{"compound": "In4BSb5", "space_group": "R3m", "method": "SCAN+rVV10", "formation energy [eV per atom]": 0.1}
{"compound": "BaInP", "space_group": "P3m1", "method": "HLE17", "theoretical band gap [eV]": 1.0}
{"compound": "ordered Nb0.5Ta0.5Mo2", "space_group": "P3m1", "method": "optB86b-vdW", "density of states within about 0.2 eV of the Fermi level [states/eV per atom]": 0.497}
{"compound": "AlInGaBAs4", "space_group": "Pm", "system": "P = 6 GPa", "method": "GGA-PBEsol", "volume [Å³ per atom]": 20}
{"compound": "Ca3SeC3", "space_group": "P-6m2", "method": "SevenNet-l3i5 (machine-learned potential)", "lowest optical phonon at the zone centre (negative if imaginary) [cm⁻¹]": 77.73}
{"compound": "CuInAl2Ga2O8", "space_group": "Imm2", "method": "r²SCAN", "mean distance from Ga to its 6 nearest neighbours [Å]": 2.000}
{"compound": "MgZn2CdTe4", "space_group": "Pm", "method": "GGA-PBEsol", "hole mass (harmonic mean over directions) [m_e]": 0.233, "shear modulus (Hill average) [GPa]": 17.01, "Young's modulus (Hill average) [GPa]": 45.11, "highest zone-centre vibration of the computed cell [cm⁻¹]": 265.2, "energy of mixing from MgZn3Te4 and MgCd3Te4 in the Amm2 structure [meV/atom]": 8.786, "Poisson's ratio (Hill average)": 0.326}
{"compound": "Al2CO", "space_group": "R-3m", "method": "r2SCAN+rVV10", "theoretical band gap [eV]": 1.2}